DFT results

PBEsol run on rhombohedral InGaNAs (R3m), uniaxial [11-20] strain of -3% finished: mean atomic volume = 18.4 Å³/atom
optB88-vdW run on 1T-hafnium diselenide finished: mean atomic volume = 25.4 Å³/atom
PBEsol run on orthorhombic FeTeSe (Pmn2₁), uniaxial [010] strain of +1.5% finished: largest Fe–ligand distance in the first coordination shell = 2.485 Å, average lateral strain = -0.352 %
r²SCAN+rVV10 run on Ge3SiO8 (Pmm2) finished: mean atomic volume = 9.0 Å³/atom